Computed values

At the r2SCAN+U level, NaPuSn$_{2}$Cl$_{8}$ (P$\bar{1}$, no. 2) shows an energy above hull (E$_{hull}$) of 41 meV atom⁻¹ and a theoretical density of 3.63 g/cm³.
At the r²SCAN level, Mn$_{6}$NiGaN$_{2}$ (Fm$\bar{3}$m, no. 225) shows a volume dependence of the magnetic moment, ∂ln m/∂ln V of 0.69 and a bulk modulus (K) of 134 GPa.
At the r2SCAN+rVV10 level, K$_{2}$LiGaSb$_{2}$ (Ibam, no. 72) shows a ΔE$_{f}$ of -0.61 eV per atom.
At the r²SCAN level, C$_{13}$H$_{17}$FO$_{3}$S (P2$_{1}$, no. 4) shows a band gap E$_{g}$ neglecting spin-orbit coupling (r2SCAN) of 4.29 eV.
At the r²SCAN level, Hf$_{2}$Rh$_{2}$Ag (P4/mbm, no. 127) shows a nearest-neighbour bond length d(Hf–Rh) of 2.67 Å and a nearest-neighbour bond length d(Rh–Ag) of 2.92 Å.
At the r²SCAN level, Ba3NiSn4 (Pmmn) shows an optical reflectivity R at 450 nm of 47 %, an optical reflectivity R at 550 nm of 41 %, an optical reflectivity R at 633 nm of 39 % and an optical reflectivity R at 650 nm of 40 %.
According to r²SCAN, NiRuZnGe (F$\bar{4}$3m, no. 216) has a nearest-neighbour bond length d(Ni–Ge) of 2.54 Å, a nearest-neighbour bond length d(Ni–Zn) of 2.54 Å and a nearest-neighbour bond length d(Ru–Zn) of 2.54 Å.
At the r2SCAN+rVV10 level, Cs$_{2}$CaZnBi$_{2}$ (Ibam, no. 72) shows a V$_{zz}$(Cs) of -4.60 ×10²¹ V/m², a Cs quadrupolar asymmetry parameter η$_{Q}$ of 0.39, a magnitude of the Cs quadrupole coupling constant of 0.382 MHz, a highest Cs NQR frequency of 0.080 MHz, a V$_{zz}$(Ca) of 2.57 ×10²¹ V/m² and a Ca quadrupolar asymmetry parameter η$_{Q}$ of 0.35.
According to r²SCAN, BaCe$_{2}$AgS$_{5}$ (I4/mcm, no. 140) has an energy above hull (E$_{hull}$) of 30 meV atom⁻¹, a cohesion energy of 5.01 eV per atom and a theoretical density of 5.29 g/cm³.
At the r2SCAN+U level, Co$_{3}$AsO$_{8}$ (C2/m, no. 12) shows a Pugh's ratio B/G of 1.56, a v$_{l}$ of 6.81 km s⁻¹, a v$_{t}$ of 4.00 km s⁻¹, an average elastic wave velocity v$_{m}$ of 4.44 km s⁻¹, a Debye temperature of 607 K and a κ$_{L}$,min of 1.7 W/(m K).
At the r2SCAN+U level, Tutton salt Cs$_{2}$Mn(SeO$_{4}$)$_{2}$·6H$_{2}$O shows a hydrostatic pressure coefficient of the energy gap of -97.5 meV/GPa, a calculated dE_g/d ln V of 2.24 eV, a calculated logarithmic volume derivative of the minimum direct bandgap of 2.09 eV, a volume dependence of the magnetic moment, ∂ln m/∂ln V of 0.00 and a bulk modulus (K) of 23.0 GPa.
According to r²SCAN, Ca$_{2}$IrB$_{10}$ (Pbam, no. 55) has an average Bader volume of Ca of 12.4 Å³, an average Bader volume of Ir of 19.1 Å³ and an average Bader volume of B of 9.3 Å³.
At the r²SCAN level, K$_{2}$ScPuO$_{4}$ (P2/m, no. 10) shows an electron effective mass of 4.70 m_e.
At the r²SCAN level, K$_{2}$NaInH$_{6}$ (Fm$\bar{3}$m, no. 225) shows a ΔE$_{f}$ of -0.19 eV per atom.
According to r²SCAN, CaPtAl2 (Cmcm) has a volume-normalized absorption cross section of a small nanosphere in water (400–700 nm) of 22 μm²/μm³ and a volume-normalized absorption cross section of a small nanosphere in water (700–1350 nm) of 6.8 μm²/μm³.
At the r²SCAN level, La3In2Ga3O12 (Ia-3d) shows an electron effective mass for density of states calculations of 0.35 m_e, a 300 K effective density of conduction-band states N$_{C}$ of 5.2e+18 cm⁻³, an energy separation between the two lowest conduction bands of 1.25 eV, an effective hole mass of 7.6 m_e, an effective hole mass for density of states calculations of 6.0 m_e and an effective density of states in the valence band at 300 K of 3.7e+20 cm⁻³.
At the r²SCAN level, NbPd5P (P4/mmm) shows a C$_{11}$ of 229 GPa, a C$_{12}$ of 181 GPa, a C$_{13}$ of 158 GPa, a C$_{33}$ of 263 GPa, a C$_{44}$ of 54.7 GPa and a C$_{66}$ of 69.4 GPa.
According to r2SCAN+rVV10, C6H8MnN10O2 (Aea2) has a magnetic moment per atom of 0.00 μB/atom.
According to r2SCAN+U, Li₂UF₅ (#59) has an electron effective mass for density of states calculations of 0.85 m_e, a 300 K effective density of conduction-band states N$_{C}$ of 2e+19 cm⁻³, an energy offset of the next same-spin conduction band of 0.17 eV, an effective hole mass for density of states calculations of 45 m_e, an effective density of states in the valence band at 300 K of 7.6e+21 cm⁻³ and an energy offset ΔE to the next same-spin valence band of 0.00 eV.
According to r2SCAN+rVV10, C12H30N2O14 (P-1) has a Pugh's ratio B/G of 2.29, a v$_{l}$ of 3.59 km s⁻¹, a v$_{t}$ of 1.89 km s⁻¹, an average elastic wave velocity v$_{m}$ of 2.11 km s⁻¹, a Debye temperature of 313 K and a κ$_{L}$,min of 1.0 W/(m K).
At the r²SCAN level, Sr$_{2}$ScIr$_{4}$Ge$_{3}$ (P$\bar{4}$m2, no. 115) shows a wavelength of the dip in reflectivity of 530 nm and a reflectivity at the dip wavelength of 41 %.
At the r2SCAN+rVV10 level, CsTl$_{2}$PbCl$_{5}$ (Immm, no. 71) shows a band center ε_6s − E$_{VBM}$ of occupied Pb states of -6.28 eV, an occupation n_6p per Pb atom of 1.3, an occupation n_3p per Cl atom of 5.5 and a band center ε_3p − E$_{VBM}$ of occupied Cl states of -2.35 eV.
At the r²SCAN level, Y$_{2}$PdAu$_{3}$ (Pmm2, no. 25) shows a nearest-neighbour bond length d(Pd–Au) of 2.67 Å, a shortest Au–Au distance of 2.72 Å, a nearest-neighbour bond length d(Y–Pd) of 2.97 Å and a nearest-neighbour bond length d(Y–Au) of 3.04 Å.
At the r²SCAN level, La$_{2}$Ni$_{3}$RhAs$_{4}$ (P$\bar{4}$m2, no. 115) shows a cell volume per atom of 17.5 Å^3/atom.
At the r²SCAN level, BaAgGa$_{11}$ (C2/m, no. 12) shows a color coordinate L* of 92, a CIE 1976 a* coordinate of 0.00, a yellowness (b*) of -1 and a chroma C* of 1.
At the r²SCAN level, LaNiP (I41md) shows a V$_{zz}$(La) of -5.82 ×10²¹ V/m², a La quadrupolar asymmetry parameter η$_{Q}$ of 0.21, a magnitude of the La quadrupole coupling constant of 29.0 MHz, a highest La NQR frequency of 6.18 MHz, a V$_{zz}$(Ni) of 9.81 ×10²¹ V/m² and a Ni quadrupolar asymmetry parameter η$_{Q}$ of 0.03.
According to r²SCAN, RuIrGaAl (Pmmm) has an occupation n_4p per Ga atom of 2.1, an occupied Ga 4p band center relative to the Fermi level of -4.37 eV, an occupation n_3p per Al atom of 2.0 and an occupied Al 3p band center relative to the Fermi level of -4.38 eV.
At the HSE06 level, K$_{3}$Mn$_{4}$F$_{12}$ (Im$\bar{3}$m, no. 229) shows a maximum absolute site-projected moment within Mn spheres of 4.08 Bohr magnetons.
According to r²SCAN, La$_{2}$MgPd$_{4}$Sb$_{3}$ (P$\bar{4}$m2, no. 115) has a worst-axis resistivity scaling figure of merit ρ$_{0}$ × λ of 32.4 ×10⁻¹⁶ Ω m².
According to r2SCAN+U, MnGeO3 (C2/c) has an average Bader volume of Mn of 10.0 Å³, an average Bader volume of Ge of 8.0 Å³ and an average Bader volume of O of 13.9 Å³.
According to r2SCAN+rVV10, Na₅UTe₅ (#12) has an electron effective mass of 3.50 m_e.
At the r²SCAN level, YRu$_{2}$Ge$_{2}$ (I4/mmm, no. 139) shows a volume-normalized absorption cross section of a small nanosphere in water (400–700 nm) of 17 μm²/μm³ and a volume-normalized absorption cross section of a small nanosphere in water (700–1350 nm) of 8.2 μm²/μm³.